DFT results

| compound | symmetry | case | method | remark | γ$_{surf}$ [J/m²] |
|---|---|---|---|---|---|
| tetragonal Pt$_2$NiAg intermetallic | P4/mmm, #123 | (110)-oriented surface, 7.7 Å film | MACE-MPA-0 (machine-learned potential) | - | 1.58 |
| monoclinic Ca$_2$Ir$_2$InSn$_3$ intermetallic | Cm, #8 | (010)-oriented surface, 4.3 Å film | PBEsol | - | 1.06 |
| hexagonal barium palladium arsenide BaPdAs (11-20) | P-6m2, #187 | 6.5 Å film | HSE06 | doubtful: it includes the strain energy of another functional's geometry | 0.80 |
| TiTaMoCo | F-43m | (110) surface, 4.3 Å film | r2SCAN | - | 2.52 |
| orthorhombic Fe$_2$Pd$_7$ intermetallic | Fmmm, #69 | (010)-oriented surface, 11.3 Å film | EAM (force field) | - | 1.63 |
| monoclinic platinum palladium telluride PtPdTe$_4$ (110) | C2/m, #12 | 11.9 Å film | r²SCAN+D3(BJ) | doubtful: it includes the strain energy of another functional's geometry | 0.89 |
| La3Pt2In3 | P-62m | (10-10) surface, 13.5 Å film | AM05 | doubtful: it includes the strain energy of another functional's geometry | 1.27 |
| tetragonal InBa$_2$O$_3$Cl (100) | P4/nmm, #129 | 10.5 Å film | HSE06 | - | 0.69 |
| Cs2Se | Fdd2 | (010) surface, 19.2 Å film | LDA | doubtful: it includes the strain energy of another functional's geometry | 0.13 |
| orthorhombic vanadium germanide V$_5$Ge (100) | Cmmm, #65 | 4.1 Å film | SG4 | doubtful: it includes the strain energy of another functional's geometry | 2.54 |
| cubic MgLaZnIn intermetallic | F-43m, #216 | (110)-oriented surface, 12.8 Å film | r2SCAN | - | 0.80 |
| tetragonal RuRh$_3$ intermetallic | I4/mmm, #139 | (100)-oriented surface, 7.5 Å film | r2SCAN | - | 2.86 |
| tetragonal Co$_2$PtNi$_2$ intermetallic | I4/mmm, #139 | (110)-oriented surface, 7.3 Å film | HSE06 | doubtful: it includes the strain energy of another functional's geometry | 1.19 |
| triclinic LiC$_2$HO$_2$ (110) | P-1, #2 | 8.9 Å film | LDA | doubtful: it includes the strain energy of another functional's geometry | 0.24 |
| CaYRh4Sn2 | P-6m2 | (11-20) surface, 8.9 Å film | PET-OMat-S (machine-learned potential) | - | 1.10 |
| tetragonal BiAgSTe (100) | P4/nmm, #129 | 7.0 Å film | PET-MAD-S 1.6 (machine-learned potential) | - | 0.34 |